DFT results

| crystal | symmetry | system | functional | result |
|---|---|---|---|---|
| NbRh2B2 | Imm2 | - | r2SCAN meta-GGA | calculated band gap 0.00 eV |
| Zr5Sn3 | P6_3/mcm | - | r2SCAN, from the Fermi surface | mean free-carrier plasma frequency ωpl 2.46 eV |
| HfSeCl2 | Immm | - | r2SCAN+D4 | crystallographic density Dx 5.14 g/cm3; energy relative to the most stable decomposition products 225 meV/atom |
| AgAlCl4 (silver tetrachloroaluminate) | Pmn2_1 | - | r2SCAN meta-GGA | enthalpy of formation -1.42 eV atom⁻¹ |
| CaMg3Zn2As4 | P-3m1 | - | r2SCAN meta-GGA | volume per atom 20.9 Å³/atom |
| NaTiNSe | Pmmn | - | HSE06 hybrid DFT | calculated direct band gap 0.55 eV |
| TiTaH4 | P4/mmm | - | r2SCAN meta-GGA | crystallographic density Dx 8.74 g/cm3; energy relative to the most stable decomposition products 3 meV/atom; cohesive energy Ec 4.01 eV atom⁻¹; DOS at EF 0.32 per eV per atom |
| Cs6Ge3Br2Cl10 | Cm | - | r2SCAN+rVV10 | volume per atom 34.8 Å³/atom |
| Tl3O2 | P-3m1 | wavelength: 633, thickness: 10 | r2SCAN meta-GGA | C* (CIE L*C*h) 3; α_sol (flat surface) 67 %; luminous transmittance in daylight (10 nm film) 49 %; width of the hyperbolic energy window 0.00 eV; reflectance difference between polarizations at 633 nm 3 points |
| Ce3MgAlS7 | P6_3 | - | r2SCAN meta-GGA | calculated band gap 0.90 eV |
| Li2RhAs | F-43m | - | r2SCAN meta-GGA | magnetic moment per atom 0.00 Bohr magnetons per atom |
| Cs2TlBiF6 | I4/m | - | r2SCAN+rVV10 | energy relative to the most stable decomposition products 25 meV/atom |
| NaSrAu2P2 | P-3m1 | - | DFT (PBEsol) | ρ(300 K) for 8 nm × 8 nm wire 23.6 micro-ohm cm |
| CaPb2AuO6 | Cmmm | wavelength: 633, thickness: 200 | DFT (PBEsol) | color coordinate b* -4; C* (CIE L*C*h) 5; α_sol (flat surface) 73 %; luminous transmittance in daylight (200 nm film) 5 %; width of the hyperbolic energy window 0.58 eV; reflectance difference between polarizations at 633 nm 12 points |
| Sn2TaMoS4 | P-6m2 | - | rev-vdW-DF2 | magnetic moment per atom 0.00 Bohr magnetons per atom |
| ZrCl4 | I4/mmm | - | r2SCAN+rVV10 | calculated band gap 1.96 eV |
| Ba7Be2O6Te3 | R-3m | - | r2SCAN meta-GGA | enthalpy of formation -2.59 eV atom⁻¹ |
| Sn2O(SO4) (tin(II) oxysulfate) | C2/m | - | r2SCAN meta-GGA | volume per atom 14.7 Å³/atom |
| Na2ZnGeS4 | Pc | - | DD-RSH-CAM with spin-orbit coupling | calculated band gap 4.74 eV |
| LiCaTl | Pnma | - | r2SCAN meta-GGA | volume per atom 25.6 Å³/atom |
| Na2SnOTe | Immm | - | r2SCAN meta-GGA | enthalpy of formation -1.07 eV atom⁻¹ |
| Sr3AlHO4 | I4/mcm | - | r2SCAN meta-GGA | volume per atom 14.1 Å³/atom |
| HgZnGeS4 | I-4 | - | HSE06 hybrid DFT | calculated band gap 2.79 eV |
| CaMgAg | Pnma | wavelength: 350, thickness: 10 | DFT (PBEsol) | lowest principal plasma energy 4.19 eV; median-to-maximum ratio of the plasma frequencies along the three principal axes 0.90; R at 350 nm 59 %; localised surface plasmon Q factor (−ε1/ε2) for 350 nm light 1.34; perceptual lightness L* 92; colour coordinate a* -1 |